crystal & symmetry & system & method & result \\
\hline
Se$_4$TiZr & P2/m, #10 & biaxially strained by +2.4% in the (100) plane, cell otherwise fixed & DFT (PBEsol) & near-Fermi-level density of states (DOS, window half-width ≈ 0.2 eV) 0.143 states/eV per atom \\
AlMo$_2$Ru & Fm$\bar{3}$m, #225 & same cell size and shape as RuCo$_2$Al & DFT (r2SCAN) & near-Fermi-level density of states (DOS, window half-width ≈ 0.2 eV) 0.937 states/eV per atom; avg. Fermi velocity v$_F$ 4.406 10⁵ m/s \\